First-principles data

With RPBE ΔSCF on r2SCAN+rVV10 geometries, we obtain for an I atom (bonded to 3 Ir of the surface; one of 2 alike) of reacted SiH2I2 (split into SiH (on Ir), H (on Ir) and 2 × I (on Ir)) on pristine Ir(111) (adsorbed at an areal density of 0.98/nm²) (remark: not checked against measurements; other products may be lower) an I 3d5/2 core-electron binding energy shift (ΔCEBE) relative to I bound to Si in an isolated SiH2I2 molecule once the adsorbate-free substrate's work function is added of -1.32 eV.
With r2SCAN ΔSCF on r2SCAN+rVV10 geometries, we obtain for an I atom (bonded to Zr, and to 3 Cu of the surface; one of 2 alike) of intact adsorbed ZrI4 on pristine Cu(111) (adsorbed at an areal density of 1.14/nm²) (remark: not checked against measurements) an I 3d5/2 core-electron binding energy shift (ΔCEBE) relative to I bound to Zr in an isolated ZrI4 molecule once the adsorbate-free substrate's work function is added of -1.56 eV, an I 3d5/2 initial-state shift vs. Zr-bound I in ZrI4(g), adsorbate-free surface work function added of 0.77 eV and a final-state contribution to the I 3d5/2 core-level shift relative to I bonded to Zr in gas-phase ZrI4, with the work function of the adsorbate-free surface added of -2.33 eV.
Calculations on an I atom (bonded to Si of the surface) of reacted HfI4 (split into ClHfI3 (with Cl from the slab, with no bond to the surface) and I (on Si)) on Si(100)-(2×1), with one Cl on each dimer atom (coverage 0.85 per nm²) with PBEsol ΔSCF on r2SCAN+rVV10 geometries (remark: not checked against measurements; other products may be lower) yield an I 3d5/2 binding energy shift relative to I bonded to Hf in gas-phase HfI4 of -1.36 eV.
With HSE06 ΔSCF on r2SCAN+rVV10 geometries, we obtain for an I atom (bonded to Hf; one of 4 alike) of intact adsorbed HfI4 on α-quartz SiO2(0001) surface at a geminal hydroxyl coverage of 9.7 nm⁻² (adsorbed at an areal density of 0.70/nm²) (remark: not checked against measurements) an I 3d5/2 binding energy shift relative to I bonded to Hf in gas-phase HfI4 of -1.15 eV.